Q: What does HSE06 on r²SCAN geometries give for heavily manganese-doped 4H-SiC (P6_3mc) with 1.56% silicon-site substitution (7.6×10²⁰ cm⁻³) (charge-neutral periodic doping, quasicubic site bonded to 4 carbon atoms, cell fixed to the undoped r2SCAN lattice, dopant site symmetry 3m, no spin-orbit interaction) (remark: not checked against measurements; another form is close in energy, and other methods may prefer it)?
A: The doping-induced valence band edge shift (aligned at the host cores) is -0.066 eV, the retained spectral weight at the valence band maximum (VBM) is 87 %, the projection of the VBM state onto Mn is 1.1 %, the minority-minus-majority spin splitting of the valence band maximum (VBM) is 0.033 eV, the shift of the conduction band minimum on doping, referenced to the host atomic cores is 0.007 eV and the Bloch spectral weight of the CB edge is 81 %.